Computed values

hexagonal WO<sub>3</sub> (space group P6<sub>3</sub>/mcm, No. 193), P<sub>O</sub> center (next to 1 W), 1-in-18 replacement / HSE (remark: doubtful: it includes the strain energy of another functional's geometry) / ΔE<sub>sub</sub>: 5.6 eV
Al<sub>3</sub>Fe<sub>4</sub>Ta (space group P4/mmm, No. 123), (1 1 0) surface, t<sub>film</sub> = 8.3 Å / r²SCAN / total magnetic moment per atom: 1.0 μB per atom
Pt<sub>2</sub>SnS<sub>6</sub> (space group C2/m, No. 12) / MGGAC / effective mass of electrons: 0.68 m_0
antiperovskite ZnFe<sub>3</sub>C, neutral V<sub>Zn</sub> center, 35-site supercell / GGA-PBEsol / DOS within ~0.4 eV of E<sub>F</sub>: 0.850 states/eV per atom / spin polarization around the Fermi energy: -52.34 % / max. atomic spin moment m<sub>s</sub>: 1.502 μ_B
Tl4C2Se5S (space group P1) / PET-OMat-S (machine-learned potential) (remark: doubtful: it relaxed to a cell whose proportions differ from the given one's by over 8%) / heat of formation: 0.0 eV per atom
CrB-type YSi, Ge<sub>Si</sub> center, 1-in-16 replacement / GGA-PBEsol / DOS within ~0.4 eV of E<sub>F</sub>: 0.540 states/eV per atom
RhTeBr (space group P3m1) / LDA+SOC / bulk modulus K: 36 GPa
Al<sub>2</sub>CuNiRu (space group I4mm, No. 107), (1 1 0) surface, t<sub>film</sub> = 8.4 Å / r²SCAN / work function: 4.8 eV
CaSc2Zr3N6 (space group P-1), Bi substituting for Zr (site 2 of 2), 1 in 9 / HSE (remark: doubtful: it includes the strain energy of another functional's geometry) / ΔE<sub>sub</sub>: 7.0 eV
Sn<sub>4</sub>IrCo<sub>3</sub>Mg<sub>4</sub> (space group I-42m, No. 121) / MACE-MPA-0 (machine-learned potential) / volume per atom: 19 Å^3/atom
CuAuZr (space group P-6m2, No. 187) / r²SCAN / unit-cell edge length a: 4.468 angstrom / lattice constant c: 2.940 angstrom / D<sub>calc</sub>: 11.49 g/cm^3 / mean distance to the closest neighbouring atom: 2.700 angstrom / shortest interatomic contact: 2.579 angstrom
Pb<sub>2</sub>MgI<sub>6</sub> (space group C2/m, No. 12), 2D slab, 1-layer-thick film / rVV10 / electron affinity: 3.7 eV